PbSn4S5 [I4], (100) surface, 4.6 Å film
functional: LDA
ionization energy: 4.80 eV

Bi2SSeI2, Cl substituting for I (site 2 of 2) in a sheet, 1 in 12
functional: PBEsol
remark: doubtful
ionization energy: 6.06 eV

Be2CaP2(10-11) [P-3m1], 8.7 Å thick film
functional: PBEsol
ionization energy: 3.95 eV

CaC4O4 [I41/amd], (110) surface, 4.9 Å film
functional: PBEsol+D3(BJ)
ionization energy: 6.55 eV

GaRhSe3, neutral gallium monovacancy (V(Ga)) in a sheet, simulation box of 20 atoms
functional: r2SCAN
ionization energy: 5.71 eV

Ge4C [C2/m], (110) surface, 14.4 Å film
functional: AM05
ionization energy: 4.27 eV

Cs2MgCl4 [I4/mmm], (100) surface, 5.1 Å film
functional: LDA
ionization energy: 6.04 eV

Fe2P2O7(010) [P2_1/c], 9.8 Å thick film
functional: r2SCAN
ionization energy: 4.41 eV

ordered Cd0.2Zn0.8O(100) [I-4], 11.0 Å thick film
functional: HSE03
ionization energy: 6.63 eV

ZnHg2Te3(100) [I-4m2], 6.7 Å thick film
functional: r2SCAN
ionization energy: 5.13 eV

InAl2AsSb2 [Imm2], (010) surface, 12.9 Å film
functional: PBEsol+SOC
ionization energy: 4.83 eV

Zn2Ca3As4(010) [C2/m], 8.2 Å thick film
functional: MS-B86bl
ionization energy: 3.43 eV

Ca4PbTe5 [I4/mmm], (100) surface, 4.5 Å film
functional: HSE06
ionization energy: 5.37 eV

MgS2C2O6F6 [R-3], sheet, 2 layers
functional: LAK
ionization energy: 8.55 eV

Ba2N2At [C2/c], (010) surface, 8.8 Å film
functional: HISS
ionization energy: 2.59 eV

GdInO3 [Pnma], (100) surface, 8.8 Å film
functional: HSE06
ionization energy: 6.60 eV

CdTe(101) [P4_2/mnm], 11.9 Å thick film
functional: MGGAC
ionization energy: 6.06 eV
observed: CdTe (F-43m): ionisation energy 5.9 eV (photoemission threshold)

NbLa2MgO6(11-20) [R-3], 11.4 Å thick film
functional: HSE06
ionization energy: 3.79 eV

PbMgSSe(11-20) [P-6m2], 6.0 Å thick film
functional: SCAN+rVV10
ionization energy: 5.14 eV

NbS2F2 [P-1], sheet, 1 layer
functional: HSE06+D3
ionization energy: 6.22 eV

Pb2Sn4S3Se3 [P-3m1], (10-10) surface, 10.8 Å film
functional: LDA
ionization energy: 4.84 eV

ScLiSi2O6(001) [C2/c], 5.0 Å thick film
functional: HISS
ionization energy: 7.93 eV

CdHgZn2Te4 [Cm], (010) surface, 8.8 Å film
functional: r2SCAN
ionization energy: 5.47 eV

CrMgRbBr6, (11-20)-oriented slab, ca. 10 Å thick, outermost bromine exchanged for iodine
functional: PBEsol
ionization energy: 6.20 eV